First-principles data

Zn substituting for Co (site 3 of 7) in FeCo7Ni2 [P3m1] (14.3% Zn) was studied in MGGAC, where its density of states within about 0.4 eV of the Fermi level equals 0.619 states/eV per atom, its spin polarisation near the Fermi level equals -56.17 % and its largest spin moment on one atom equals 2.806 μB.
Within HSE06, In substituting for Zn in HfCuZn [P31m] (1 in 9) is found to have a density of states within about 0.4 eV of the Fermi level of 0.429 states/eV per atom.
Cr_Au in tetragonal Nb₃Au₂ [I4/mmm] (substitution level 1/10) was studied in r²SCAN+rVV10, where its density of states within about 0.4 eV of the Fermi level equals 0.638 states/eV per atom, its spin polarisation near the Fermi level equals 1.38 %, its net spin moment of the cell equals 4.126 μB and its largest spin moment on one atom equals 3.737 μB.
monoclinic Zr₄Ti₂Ni₉ [Cm] was studied in HSE06, where its density of states within about 0.4 eV of the Fermi level equals 0.581 states/eV per atom.